PBEsol at r²SCAN's lattice gives an O vacancy next to an Al substitutional on La in A-La2O3 (q = +1, 6-fold coordinated O site, C1 symmetry (nearly Cs)) a mean Al–O distance (defect Al to 4 O neighbours) of 1.815 angstrom.